1. adsorbate-free Ru(0001), surface Ru atom (bonded to 9 Ru, and to C and Hf of the adsorbate; 0.1 Å above the adsorbate-free surface's top heavy atom) beside intact adsorbed HfCp2Cl2, coverage 0.99 per nm²: r2SCAN on r2SCAN+rVV10 geometries (remark: partly dissociated, with a bond stretched by over 18%) Bader charge of Ru (ground state) 0.02 e, Bader charge of Ru (with the core hole, counting its charge) -0.26 e